DFT results

When an ordered monolayer of the alcohol C8H18O (R-OH → RO* + ½ H2, R = octyl) on pristine Cu(111) (3.64 molecules per square nanometre, with 1 in the computational cell) is calculated with r2SCAN+rVV10 on rev-vdW-DF2 geometries (remark: not checked against measurements), the SAM formation energy per molecule vs the unfunctionalized surface and gas-phase precursor (negative if exothermic) is -1.05 eV and the WF of the uncoated surface is 4.95 eV.
We ran r2SCAN+rVV10 on rev-vdW-DF2 geometries on an ordered monolayer of the phosphonic acid C2H7O3P (R-PO(OH)2 → RPO3H* + H*, R = ethyl, H* on a surface anion) on pristine α-Al2O3(0001) (3.41 molecules per square nanometre, with 2 in the computational cell) (remark: not checked against measurements; protons moved, so the layer isn't quite the equation's product; includes a rearrangement of the surface) and found that its SAM formation energy per molecule vs the unfunctionalized surface and gas-phase precursor (negative if exothermic) is -3.98 eV.
When an ordered monolayer of the alcohol C18H38O (R-OH → RO* + ½ H2, R = octadecyl) on pristine Mo(110) (4.09 molecules per square nanometre, with 2 in the computational cell) is calculated with BEEF-vdW on rev-vdW-DF2 geometries (remark: not checked against measurements), the SAM formation energy per molecule vs the unfunctionalized surface and gas-phase precursor (negative if exothermic) is -2.59 eV and the WF of the uncoated surface is 4.80 eV.
We ran BEEF-vdW on rev-vdW-DF2 geometries on an ordered monolayer of the amine C12H27N (R-NH2 → RNH2*, R = dodecyl) on clean monoclinic HfO2(001) (3.79 molecules per square nanometre, with 1 in the computational cell) (remark: not checked against measurements) and found that its SAM formation energy per molecule vs the unfunctionalized surface and gas-phase precursor (negative if exothermic) is -1.93 eV.
We ran r2SCAN+rVV10 on rev-vdW-DF2 geometries on an ordered monolayer of the phosphonic acid C6H7O3P (R-PO(OH)2 → RPO3* + H2, R = phenyl) on pristine Ru(0001) (4.54 molecules per square nanometre, with 2 in the computational cell) (remark: not checked against measurements) and found that its SAM formation energy per molecule vs the unfunctionalized surface and gas-phase precursor (negative if exothermic) is -2.52 eV and its WF of the uncoated surface is 5.16 eV.